Crystal; System; Theory; Remark; Segregation energy relative to a substitutional site in bulk RhAl (negative = favorable segregation) [eV]
substitutional Ru on the Al site at the Σ3 (111)[11̄0] symmetric tilt grain boundary of CsCl-type RhAl; substitutional at the most compressed Al site, one solute per 0.61 nm²; DFT-r2SCAN; not checked against measurements; -0.12